amorphous SiO2 with 4.1 OH per nm², band of the rock of CH3 bonded to C (mixed with the rock of CH3 bonded to N; rock of CH2 bonded to C and N; the higher in wavenumber of 2 such; one mode per cell) at the reacting site after the step O-H* + (O)2Hf(NEtMe)2* → (O)3Hf(NEtMe)* + HNEtMe (earlier: Hf(NEtMe)4 binds at O-H and loses NEtMe as HNEtMe, then the grafted group loses NEtMe as HNEtMe to another O-H), 1.5 nm² cell by PBEsol (remark: such values missed their lab check in r2SCAN+rVV10; one small patch, and a learned potential made the glass; the product may have lower forms) -> wave number (harmonic) 1189 1/cm
bare Ru(0001), band of the rock of CH3 bonded to Si (the higher in wavenumber of 2 such; one mode per cell) at the reacting site after the step SiMe3* → SiMe2* + Me* (earlier: SiMe3(NMe2) dissociates at its bond to NMe2), 1.0 nm² cell by rev-vdW-DF2 (remark: such values missed their lab check in r2SCAN+rVV10; the product may have lower forms) -> wave number (harmonic) 810 1/cm
hydroxylated monoclinic HfO2(001) (bridging OH density 7.6 nm⁻²), band of the bend of OH bonded to two Hf (the 3rd highest in wavenumber of 5 such; one mode per cell) at the reacting site after the step O-H* + (O)2HfCl2* → (O)3HfCl* + HCl (earlier: HfCl4 binds at O-H and loses Cl as HCl, then the grafted group loses Cl as HCl to another O-H; one surface proton had also moved), 1.1 nm² cell by PBEsol (remark: such values missed their lab check in r2SCAN+rVV10; the product may have lower forms) -> wave number (harmonic) 983 1/cm